Task: estimate the rev-vdW-DF2//r2SCAN+rVV10 result for the etch step (*O)3Si(OCH3) + HF(g) + NH3(g) → (*O)3SiF + CH3OH(g) + NH3(g) (HF replacing OCH3, with NH3 as the proton's relay) on α-cristobalite SiO2 (101) slab, OCH3 coverage 4.9 nm⁻² (periodic slab with a lateral area of 1.63 nm²) (remark: r2SCAN+rVV10 missed its lab check on barriers; the saddle covers only part of the step).
Answer: activation barrier (from the adsorbed state) 0.47 eV, transition-state energy (relative to the separated reactants) -0.59 eV, reverse barrier (from the adsorbed products) 0.42 eV and overall barrier (largest rise from any state to a later one, desorption included) 0.83 eV